Calculated properties

Formula & Symmetry & Case & Method & Remark & Result \\
\hline
Hf$_{2}$PbCaO$_{6}$ & No. 121 & - & LDA+U & - & hole effective mass (harmonic mean over directions) 1.415 m₀ \\
AlInO$_{3}$ & No. 8 & - & GGA-PBE & doubtful & hole effective mass (harmonic mean over directions) 2.646 m₀ \\
BiSbSe$_{2}$Te & No. 160 & - & PBE+D3(BJ) & - & hole effective mass (harmonic mean over directions) 0.128 m₀; G$_{VRH}$ 24.63 GPa; polycrystalline Young's modulus (Hill) 61.22 GPa; elastic tensor component C$_{11}$ 83.61 GPa; elastic tensor component C$_{12}$ 24.11 GPa \\
beta-GaS & No. 194 & - & PBE+D3 & - & hole effective mass (harmonic mean over directions) 0.413 m₀ \\
Sc6InGa2N9 & P-31m & - & GGA-PBE & doubtful & hole effective mass (harmonic mean over directions) 0.554 m₀ \\
SnPbSTe & No. 160 & - & GGA-PBE & doubtful: the gap is so narrow that the bands may be inverted & hole effective mass (harmonic mean over directions) 0.175 m₀ \\
SnSi3O8 & Immm & - & r²SCAN & - & hole effective mass (harmonic mean over directions) 1.352 m₀ \\
PtRbCsI$_{6}$ & No. 216 & - & PBE+SOC & doubtful: the gap is so narrow that the bands may be inverted & hole effective mass (harmonic mean over directions) 0.793 m₀ \\
In4Al2Se3S3 & Cm & - & PBE+D3(BJ) & - & hole effective mass (harmonic mean over directions) 1.000 m₀ \\
ordered MoS$_{0.5}$Se$_{1.5}$ & No. 11 & atomically thin sheet, 1 layer & vdW-DF & - & hole effective mass (harmonic mean over directions) 0.701 m₀ \\
MoSeTe & R3m & sheet, 1 layer & DFT-LDA & - & hole effective mass (harmonic mean over directions) 0.843 m₀ \\
ordered W$_{0.5}$Mo$_{0.5}$S$_{2}$ & No. 59 & - & rev-vdW-DF2 & - & hole effective mass (harmonic mean over directions) 0.742 m₀ \\
Sc$_{3}$GaBAl$_{3}$N$_{8}$ & No. 6 & - & GGA-PBEsol & - & hole effective mass (harmonic mean over directions) 1.575 m₀ \\
Ga$_{5}$InTe$_{6}$ & No. 8 & - & r²SCAN+D3(BJ) & - & hole effective mass (harmonic mean over directions) 0.428 m₀ \\
ordered InSe$_{0.5}$S$_{0.5}$ & No. 31 & - & DFT-LDA & - & hole effective mass (harmonic mean over directions) 0.574 m₀ \\
CaH$_{2}$O$_{2}$ & No. 164 & atomically thin sheet, 2 layers & PBE+D3(BJ) & - & hole effective mass (harmonic mean over directions) 1.259 m₀ \\